Simulation summary

At the DFT-PBE level, a neutral V_Rh center in intermetallic Zr₂MoRh₃ in R3̄m (24-atom host supercell) shows a mean radial shift ⟨Δr⟩ of the defect's first neighbours (negative if inward) of -0.031 Å and a maximum host-atom displacement of 0.122 Å.